DFT results

H4N2Sr [No. 141], (001) slab, film 13.6 angstroms in thickness | SCAN | calculated minimum direct band gap: 2.449 eV